Simulation summary

According to DFT (r2SCAN), an O atom (bonded to 2 In and 1 Zn; 3.10 Å from the defect) at an O vacancy holding two H (charge +2; as one H on metal and a hydroxyl; the missing O was bonded to 2 In and 1 Ga; nearest metals Ga at 1.7 Å, In at 2.0 Å, In at 2.4 Å, Ga at 3.3 Å and Zn at 3.8 Å) in amorphous InGaZnO4 with a low mass density of 4.75 g cm⁻³ (remark: such values missed their lab check; a learned potential made the glass) has a C_Q (e²qQ/h) of ¹⁷O of 5.38 MHz and an electric-field-gradient (EFG) asymmetry η of 0.53.